Crystal  System  Functional  Remark  Result
the reaction HCl* → Cl* + H* on Ir(111) precovered with 7.8 Cl per nm²  1.03 nm² cell  harmonic transition-state theory on optB88-vdW//rev-vdW-DF2  the same calculation in rev-vdW-DF2 missed its lab check on clean surfaces' barriers; the search may have missed a lower arrangement of the layer  log10 of the forward rate constant in s⁻¹ (200 °C) 5.4; log10 of the forward rate constant in s⁻¹ (300 °C) 6.5; log10 of the forward rate constant in s⁻¹ (400 °C) 7.3; log10 of the backward rate constant in s⁻¹ (300 °C, per site at unit coverages) 7.8; log10 of the reaction probability per collision from the gas (300 °C, if the layer doesn't block it) -5.8
the reaction Ru(acac)3* → Ru(acac)2* + acac* on Ru(0001) precovered with 5.0 O per nm²  1.59 nm² cell, acac: acetylacetonate  harmonic transition-state theory on optB88-vdW//rev-vdW-DF2  the same calculation in rev-vdW-DF2 missed its lab check on clean surfaces' barriers; the barrier may be far too high, as the path may not begin at the reactant's lowest pose; DFT didn't follow the whole path; may be too fast, as any rise to the separated fragments isn't counted  log10 of the forward rate constant in s⁻¹ (200 °C) 1.6; log10 of the forward rate constant in s⁻¹ (300 °C) 3.5; log10 of the forward rate constant in s⁻¹ (400 °C) 4.8
reaction Rh(Me-amd)(CO)2* + O* → Rh(Me-amd)(CO)* + CO2* on Rh(111) precovered with 10.2 O per nm²  1.57 nm² cell, Me-amd: N,N'-dimethylacetamidinate  harmonic transition-state theory on r2SCAN+rVV10//rev-vdW-DF2  the same calculation in rev-vdW-DF2 missed its lab check on clean surfaces' barriers; the barrier may be too high, as the path starts above the reactants' lowest state; the barrier may be too low, as DFT didn't follow the whole path; a lower path may have been missed; DFT didn't follow the whole path; the slab's lower magnetic state isn't used; may be too fast, as any rise to the separated fragments isn't counted  log10 of the forward rate constant in s⁻¹ (200 °C, per site at unit coverages) -3.8; log10 of the forward rate constant in s⁻¹ (300 °C, per site at unit coverages) -0.8; log10 of the forward rate constant in s⁻¹ (400 °C, per site at unit coverages) 1.2
HCOOH(ads) → HCO(ads) + OH(ads) on I-covered Mo(110), initial I coverage 5.3 atoms nm⁻²  surface cell area 1.12 nm²  harmonic transition-state theory on r2SCAN+rVV10//rev-vdW-DF2  the same calculation in rev-vdW-DF2 missed its lab check on clean surfaces' barriers; the layer rearranges into a higher form than its reference, and a lower one may exist  log10 of the forward rate constant in s⁻¹ (200 °C) 10.3; log10 of the forward rate constant in s⁻¹ (300 °C) 10.8; log10 of the forward rate constant in s⁻¹ (400 °C) 11.2; log10 of the backward rate constant in s⁻¹ (300 °C, per site at unit coverages) -1.7
SiBrN(CH3)2* → SiN(CH3)2* + Br* on the Si/Ti-terminated C54-TiSi2(131) surface (lattice parameters a < b < c)  -  harmonic transition-state theory on RPBE//rev-vdW-DF2  a pose with a barely broken bond is lower; an earlier saddle may be higher  log10 of the forward rate constant in s⁻¹ (200 °C) 13.0; log10 of the forward rate constant in s⁻¹ (300 °C) 13.1; log10 of the forward rate constant in s⁻¹ (400 °C) 13.1
reaction Al(N(CH3)2)3* → Al(N(CH3)2)2* + N(CH3)2* on Al-terminated θ-CuAl2(001) precovered with 21.9 Cu per nm²  surface cell area 1.83 nm²  harmonic transition-state theory on r2SCAN+rVV10//rev-vdW-DF2  the same calculation in rev-vdW-DF2 missed its lab check on clean surfaces' barriers; the surface itself rearranges; the layer has a lower arrangement that the search missed; the layer rearranges into a lower form than its reference; the layer is metastable; may be too fast, as any rise to the separated fragments isn't counted  log10 of the forward rate constant in s⁻¹ (200 °C) 6.0; log10 of the forward rate constant in s⁻¹ (300 °C) 7.2; log10 of the forward rate constant in s⁻¹ (400 °C) 8.1